At the HSE06 level, N on O's site next to a vacancy of O in monoclinic ZrO2 (P21/c) (charge 0, spin 1/2, on the O site with 4 Zr at a mean 2.21 Å and the O site with 3 Zr at a mean 2.09 Å, about C1 symmetry, nucleus: Zr with 5 O at 2.06 to 2.29 Å and 1 N at 2.09 Å, 3.48 Å from the atom with the most spin) (remark: hardly checked against measurements for such a metal; the orbital term is left out, and may be large; the isotropic part lacks core polarization) shows a b(⁹¹Zr) (axial hf coupling, A∥ = a + 2b) of -8.87 MHz.